Simulation summary

At the r²SCAN+rVV10 level, the removal of one surface atom as InCl3(g) on initially bare a-InGaZnO4 with 7.7 HCl adsorbed per nm² (surface unit cell of 1.16 nm²) (remark: not checked against measurements; a rebuilt layer, which a real surface needn't reach; an upper bound; one patch of a glass that a learned potential made) shows a ΔE_rem (minimum over sites found, any ligands supplied by the surface) of 2.95 eV.
According to B2GP-PLYP-D3(BJ)//ωB97X-D3(BJ), the gas-phase dissociative electron attachment e⁻ + MeSH → SMe⁻ + H (parent molecule: methanethiol) (remark: not checked against measurements) has a 0 K thermochemical limit for the reaction of 1.82 eV.
At the r2SCAN level, an O atom (bonded to 3 In; 2.70 Å from the defect) at an O vacancy holding two H (charge 0; as two H on metals; the missing O was bonded to 3 In and 1 Zn; nearest metals In at 2.1 Å, Zn at 2.3 Å, In at 2.5 Å, In at 2.6 Å and Zn at 3.4 Å) in a-InGaZnO (In:Ga:Zn = 1:1:2) (remark: such values missed their lab check; a learned potential made the glass; includes a lasting rearrangement of the glass) shows a ¹⁷O quadrupolar coupling constant C_Q of 2.28 MHz and an asymmetry η_Q of the quadrupole coupling tensor of 0.51.
According to r2SCAN, interstitial O in amorphous Ga-Zn oxide (Ga:Zn = 2:1) (at a site where it rests at charge 0 as a peroxide ion, with O bonded to Ga at 1.92 Å, Zn at 1.96 Å, and O bonded to Ga at 1.87 Å) (remark: a learned potential made the glass; not checked against measurements, and a related check on crystals missed; the RPA puts such levels lower in energy; one site in one model; the holes would rather be in the valence band) has a (-2/0) transition level below the conduction band of 1.62 eV.
According to rev-vdW-DF2, O2 adsorbed on the Ni(111) surface has a zero-point energy change on adsorption (ΔZPE) of 0.03 eV, a net atoms-in-molecules (AIM) charge of the adsorbate of -0.86 e, an adsorption-induced work function change at a coverage of one adsorbate per 0.85 nm² of 0.35 eV and a largest harmonic frequency of the adsorbed species of 642 cm^-1.
According to PBEsol + Boltzmann transport with electron-phonon scattering, Heusler ScNi2In (remark: the same calculation in r2SCAN missed its lab check on Hall coefficients for a constant mean free path) has an ordinary Hall coefficient for ω_cτ ≪ 1 at 295 K (R_H < 0 for electrons) of 0.736 ×10⁻¹⁰ m³/C and a phonon-limited Hall mobility μ_H at 295 K of 5.3 cm2/V·s.
At the r2SCAN level, interstitial Ta in α-Si3N4 in P31c (remark: the spin is unsure; a lower state may be missing) shows an unpaired-spin count for q = +4 of 1, an unpaired-spin count for q = +3 of 2, an unpaired-spin count for q = +2 of 1, an unpaired-spin count for q = +1 of 0.0, an unpaired-spin count for q = -1 of 0.0 and an unpaired-spin count for q = -2 of 1.
According to HSE06 ΔSCF on r²SCAN+rVV10 geometries, a surface Al atom (bonded to 6 O; 1.5 Å below the surface's top heavy atom; one of 5 alike) of α-Al2O3 with a hydroxylated (1-102) facet carrying terminal OH at 4.1 nm⁻² and bridged OH at 4.1 nm⁻² has an Al 2p3/2 binding energy shift relative to the substrate peak of 0.24 eV.
At the r²SCAN-D4//ωB97X-D3(BJ) level, the gas-phase dissociative electron attachment e⁻ + FeCpEt(CO) → FeCp(CO) + C2H5⁻ (remark: not checked against measurements; a ground state's spin is unsure) shows a 0 K thermochemical limit for the reaction of 2.37 eV.
At the HSE06 level, a hydrogen interstitial defect next to an oxygen interstitial in polar orthorhombic hafnium oxide in Pca2_1 (charge 0, spin 1/2, about C1 symmetry, nucleus: Hf with 8 O at 2.09 to 2.58 Å, 2.12 Å from the atom with the most spin) (remark: this charge is never the stable one; the electron may be partly the host's own; the isotropic part lacks core polarization) shows a ¹⁷⁷Hf Fermi contact hyperfine interaction of -12.2 MHz and a dipolar ¹⁷⁷Hf hyperfine coupling constant T (A∥ = a_iso + 2T) of 0.60 MHz.
According to r2SCAN, (Mg, Ti)-codoped w-AlN with Mg on 8.33% and Ti on 8.33% of cation sites ((0001) layer biaxially strained by +1%, one quasi-random Al40Mg4Ti4N48 structure, one polar domain) (remark: the same calculation in r2SCAN+rVV10 missed its lab check) has a d33,f (clamped film, out-of-plane) of 7.12 pm/V.
At the r2SCAN level, Ag on Si's site in 4H-SiC in P63mc (in its lowest form at each charge) (remark: the spin is unsure; not checked against measurements) shows a lowest principal value of the elastic dipole tensor for q = -1, E_F = E_VBM (positive = expansive) of 8.7 eV, a middle principal elastic dipole moment at charge -1, Fermi level at VBM (sign convention: positive expands the crystal) of 8.7 eV and a maximum eigenvalue of the elastic dipole tensor P_ij for q = -1 and E_F = E_VBM (positive = expansive) of 21.7 eV.
At the rev-vdW-DF2//r²SCAN+rVV10 level, the reaction Si2Cl6 → Si2Cl3* + Cl* + Cl* + Cl* (in which further bonds part too) on bare W(110) (1.13 nm² cell) (remark: not checked against measurements; other bonds change too) shows a ΔE_rxn (separated reactants → adsorbed products, surface annealed) of -5.58 eV.
According to PBEsol, Cu_i diffusion in monoclinic zirconia in P2_1/c (path: the lowest for long-range travel, charge +2) (remark: not checked against measurements) has an E_m of 2.76 eV.
At the LAK on r²SCAN geometries level, an In atom (neighbours O at 2.11, 2.20, 2.20, 2.23, 2.24 and 2.33 Å; nearest metal Ga at 3.26 Å; 4.68 Å from the defect) at an O vacancy (charge +1; the missing O was bonded to 1 In, 2 Ga and 1 Zn; nearest metals In at 2.1 Å, Ga at 2.4 Å, Zn at 2.6 Å, Ga at 2.8 Å and Zn at 3.2 Å) in amorphous In-Ga-Zn oxide (In:Ga:Zn = 1:4:1) (remark: not checked against measurements; a learned potential made the glass; the isotropic part lacks core polarization; this form is never the stable one in HSE06) shows an isotropic part of the ¹¹⁵In hyperfine tensor of 75.0 MHz, a smallest-magnitude eigenvalue of the In-115 hyperfine matrix of 75.0 MHz, a ¹¹⁵In HFCC (intermediate-magnitude principal component) of 75.0 MHz and a largest-magnitude eigenvalue of the In-115 hyperfine matrix of 76.0 MHz.
According to r²SCAN+rVV10, the band of the Hf-Cl stretch of Cl bonded to Hf (2 modes per cell) at the reacting site after the step HfCl4 → HfCl3* + Cl* on bare Ge(100), with buckled dimers (p(2×2)) (1.3 nm² cell) (remark: the product may have lower forms) has a lowest harmonic frequency in the band of 381 cm^-1, a harmonic vibrational frequency of the band's highest mode of 397 cm^-1, a ν̃_harm (E ⊥ surface) of 396 cm^-1 and a ν̃_harm for in-plane polarised light of 382 cm^-1.
At the r2SCAN level, an O atom (bonded to 3 Ga; 2.66 Å from the defect) at an O vacancy (charge +2; the missing O was bonded to 2 In and 1 Ga; nearest metals In at 2.2 Å, In at 2.4 Å, Ga at 2.8 Å, Ga at 3.1 Å and Ga at 3.4 Å) in amorphous In-Ga-O with In:Ga = 1:1 (remark: not checked against measurements; a learned potential made the glass; includes a lasting rearrangement of the glass; without the cell's charged background, about 0.2 eV higher per unit of positive charge; with the core hole its sign may differ) shows a ΔE_B(O 1s, initial state) with respect to the pristine-film O average of 0.78 eV and an initial-state chemical shift of the O 1s XPS binding energy from the same atom's defect-free value of -0.07 eV.
According to detailed balance with unit sticking on RPBE//rev-vdW-DF2, SiO adsorbed on the Al/Rh termination of RhAl(110) (remark: the same calculation in rev-vdW-DF2 missed its lab check on binding energies) has a common logarithm of the desorption rate coefficient k_des in s⁻¹ at 200 °C of -5.8, a common logarithm of the desorption rate coefficient k_des in s⁻¹ at 300 °C of -1.9 and a common logarithm of the desorption rate coefficient k_des in s⁻¹ at 400 °C of 0.8.
At the ωB97M-V/SMD//B3LYP-D4 with no outer waters level, the formation of [Ru(C2H3N3)(OH)(H2O)4]²⁺ from [Ru(H2O)6]³⁺ and C2H2N3⁻ in aqueous solution with release of H2O (ligand, in any protonation state: 1,2,3-triazole) (remark: this method missed its lab check; the method's mean absolute error on like measurements is 8.1 log units) shows a common logarithm of the equilibrium binding constant at 25 °C of 27.7 and a standard Gibbs free energy of reaction at 25 °C of -158.1 kJ mol⁻¹.
At the HSE06 level, tetragonal (P42/nmc) ZrO2 with Gd on 3.12% of the cation sites, Sc on 3.12% of the cation sites and compensating vacancies on 1.56% of the O sites (stress-free, one quasi-random Zr30GdScO63 cell) (remark: not checked against measurements) shows an ε_∞ (mean) of 4.68.
At the r²SCAN+rVV10 level, O-deficient, Yb-doped monoclinic ZrO2 (P21/c), 6.25% of cation sites holding Yb and 1.56% of O sites empty for charge neutrality (stress-free, Zr30Yb2O63 SQS supercell, one configuration) (remark: not checked against measurements) shows a B_VRH of 172 GPa and a Hill-averaged shear modulus of 90 GPa.
At the RPBE + transition-state theory with a kT/h prefactor level, oxygen vacancy near the a-Al2O3/a-InGa3Zn2O8 interface (0.7 Å into the amorphous Al2O3 from interface 1, total charge 0, reaction: the O vacancy + H2 → 2 H on its cations) (remark: one path at one site in one model; not checked against measurements) shows a log10(k_rev/s⁻¹) with zero-point energy correction at 125 °C of -10.9 and a log10(k_rev/s⁻¹) with zero-point energy correction at 400 °C of -0.9.
At the B2GP-PLYP-D3(BJ)//ωB97X-D3(BJ) level, the gas-phase dissociative ionization e⁻ + IrCp(cod) → Ir(cod) + Cp⁺ + 2 e⁻ (cod: 1,5-cyclooctadiene) (remark: not checked against measurements) shows a 0 K thermochemical limit for the reaction of 13.40 eV.
At the LC-ωPBE-D3(BJ)/SMD//B3LYP-D4 level, V-O bond breaking by H3PO4(aq) in V2O5 modeled as a VO(OH)2-OVO(OH)2 cluster (1 M etchant, 3 more waters treated explicitly, bond from the metal to the incoming group forms first) (remark: this method missed its lab check; the change with temperature is unreliable; the metal has fewer neighbors than in many solids, so may react far more easily than its film; the metal may hold too few waters; ωB97M-V's barriers on metals are below measured ones; forms with a further bridge, which can be much lower, were left out) shows a lg(k/s⁻¹) per bond from Eyring theory at 80 °C and c(etchant) = 1 mol/L of 4.3 and a lg(k/s⁻¹) per bond from Eyring theory at 160 °C and c(etchant) = 1 mol/L of 3.7.
At the rev-vdW-DF2 level, Si in place of one Ti atom 0.2 Å below the Si/Ti-terminated Ti5Si3(0001) surface (remark: a whole plane shifted sideways, so it may depend on the slab's size) shows a height h of Si above the top atoms of the bare surface of -0.47 Å, a displacement Δr of Si from its nominal lattice site of 0.42 Å, a nearest Si–Si distance for the Si atom of 2.63 Å, a nearest Si–Ti separation of 2.73 Å, a QTAIM charge of Si of -0.69 e and a maximum displacement of the host atoms of 0.35 Å.
According to harmonic transition-state theory on rev-vdW-DF2, the reaction CH3C(C)CH2* → CH3C(C)CH* + H* on Al-terminated Al3Ti(110) (remark: this method missed its lab check on barriers) has a log10 of the forward rate constant in s⁻¹ at 200 °C of 2.5, a log10 of the forward rate constant in s⁻¹ at 300 °C of 4.5, a log10 of the forward rate constant in s⁻¹ at 400 °C of 6.0 and a log10 of the backward rate constant in site⁻¹ s⁻¹ at 300 °C and unit coverages of 3.9.
At the optB88-vdW//rev-vdW-DF2 level, the C(O)CH2CHCHCHCHCH2CH ring adsorbed on Cu(111) (remark: the same calculation in rev-vdW-DF2 missed its lab check) shows a ΔE_form with H2O, CH4 and H2 gases as the energy reference of 8.98 eV.
According to LAK on r²SCAN geometries, an H atom (neighbours In at 1.88 Å (which has 4 O), In at 1.92 Å (4 O); nearest O at 2.64 and 2.70 Å) at interstitial H (charge -1; as H on metal; nearest metals In at 1.9 Å, In at 1.9 Å, In at 2.8 Å, In at 3.0 Å and In at 3.3 Å) in amorphous In-Ga oxide (In:Ga = 2:1) (remark: such values missed their lab check, which had only other elements; a learned potential made the glass; usually not the lowest form at this charge; includes a lasting rearrangement of the glass) has a NQCC C_Q for ²H of 0.072 MHz and an asymmetry η_Q of the quadrupole coupling tensor of 0.11.
At the PBE0-D3(BJ)/SMD//B3LYP-D4 with 12 explicit outer waters level, the formation of [Zr(CH4N2O)(OH)4(H2O)] and H2O from [Zr(OH)4(H2O)2] and CH4N2O in aqueous solution (ligand, in any protonation state: urea) (remark: not checked against measurements, and ωB97M-V/SMD's mean absolute error on binding constants is 1.8 log units) shows a log K at 25 °C of 1.0.
According to r²SCAN on r²SCAN+rVV10 geometries, one HF molecule in organosilicate glass (SiCOH) with one methyl group to each Si (modelled as Si22C22O33H66) (at one cell's lowest site, centred 2.32 Å from the nearest atom of the undisturbed glass, closest contacts H to O 1.62 Å and F to H 2.41 Å) (remark: not checked against measurements; the glass is a bond-switching model) has a gas insertion energy E_ins (w.r.t. the free gas, negative for binding) of -0.44 eV.
According to scalar-relativistic MP2, an isolated system of one neutral fluorine atom and one neutral chromium atom (lowest-lying state found, measured from the free-atom dissociation limit) (remark: not checked against measurements) has a pair interaction energy at an interatomic distance of 1 Å of 28.62 eV, a pair interaction energy at an interatomic distance of 1.1 Å of 16.14 eV, a pair interaction energy at an interatomic distance of 1.2 Å of 7.586 eV, a pair interaction energy at an interatomic distance of 1.3 Å of 2.122 eV, a pair interaction energy at an interatomic distance of 1.4 Å of -1.220 eV and a pair interaction energy at an interatomic distance of 1.5 Å of -3.134 eV.
According to r²SCAN+rVV10, the reaction Ru(acac)3 → Ru(acac)2* + acac* (Ru(acac)3 = tris(acetylacetonato)ruthenium) on a-TiO2 slab with 4.1 surface OH per nm² (1.46 nm² surface unit cell) (remark: this method missed its lab check on barriers; one patch of a glass that a learned potential made) has an apparent barrier (transition state vs. separated reactants) of -0.06 eV.